Calculated properties

With r²SCAN, we obtain for BaNi2As4 (space group Fddd) a states at the Fermi level of 0.44 per eV per atom.
Calculations on Rh2AgZn3 (space group Cmmm) with r²SCAN yield a states at the Fermi level of 0.14 per eV per atom.
With r²SCAN, we obtain for tetragonal Rh₄PtGa₅ (space group No. 123) a states at the Fermi level of 0.34 per eV per atom.
With r²SCAN, we obtain for orthorhombic Mg₁₄ZrSn (space group No. 38) a states at the Fermi level of 0.44 per eV per atom.
Calculations on SrMgIrO6 (space group P312) with r²SCAN yield a states at the Fermi level of 0.30 per eV per atom.
Calculations on orthorhombic Mn₂Pd₇Au₃ (space group No. 69) with r²SCAN yield a states at the Fermi level of 0.53 per eV per atom.
With r²SCAN, we obtain for PtCu6Au5 (space group Immm) a states at the Fermi level of 0.24 per eV per atom.
Calculations on hexagonal RhZn₅ (space group No. 189) with r²SCAN yield a states at the Fermi level of 0.35 per eV per atom.